SCAN run on HfZrTi2N4 [P2/m] finished: D(E) averaged from about 0.4 eV below to about 0.4 eV above EF = 0.386 states/eV per atom
SCAN run on Ti8CoIr [P4/m], 1 + 1 superlattice finished: D(E) averaged from about 0.4 eV below to about 0.4 eV above EF = 1.176 states/eV per atom
r²SCAN run on Sc2AsS [R-3m] finished: D(E) averaged from about 0.4 eV below to about 0.4 eV above EF = 0.382 states/eV per atom
r²SCAN run on Ti2Au [I4/mmm] finished: D(E) averaged from about 0.4 eV below to about 0.4 eV above EF = 0.692 states/eV per atom
HSE06 run on TiNb2Cd [P42/mmc] finished: D(E) averaged from about 0.4 eV below to about 0.4 eV above EF = 0.909 states/eV per atom
r²SCAN run on ZnCoPd6 [P-3m1], 2 + 2 superlattice finished: D(E) averaged from about 0.4 eV below to about 0.4 eV above EF = 0.966 states/eV per atom, DOS spin polarization near EF = -37.10 %, largest atomic spin magnetic moment = 2.203 μ_B
PBEsol run on Ti2TaNbBi2 [P21/m], 2 + 2 superlattice (remark: doubtful: the average over energy may be far from the value at the Fermi level itself, and can even change the other way) finished: D(E) averaged from about 0.4 eV below to about 0.4 eV above EF = 0.714 states/eV per atom
SCAN run on Nb2SnSiAs2 [P-4m2], 1 + 1 superlattice finished: D(E) averaged from about 0.4 eV below to about 0.4 eV above EF = 0.260 states/eV per atom
r²SCAN run on MoWGe4 [Cmmm], 1 + 1 superlattice finished: D(E) averaged from about 0.4 eV below to about 0.4 eV above EF = 0.216 states/eV per atom
HISS+SOC run on VPdIr2Pt2 [Cm], 2 + 2 superlattice finished: D(E) averaged from about 0.4 eV below to about 0.4 eV above EF = 0.680 states/eV per atom
PBEsol run on V5Ru [Cmmm] finished: D(E) averaged from about 0.4 eV below to about 0.4 eV above EF = 1.012 states/eV per atom, Voigt–Reuss–Hill shear modulus = 73.18 GPa, Young's modulus E in the Hill approximation = 198.3 GPa, ν_VRH = 0.355, longitudinal sound velocity vl (polycrystalline) = 6.522 km s⁻¹, speed of sound (shear waves, polycrystal) = 3.094 km s⁻¹
mBEEF run on ZrTiGe4 [F222], 1 + 1 superlattice finished: D(E) averaged from about 0.4 eV below to about 0.4 eV above EF = 0.361 states/eV per atom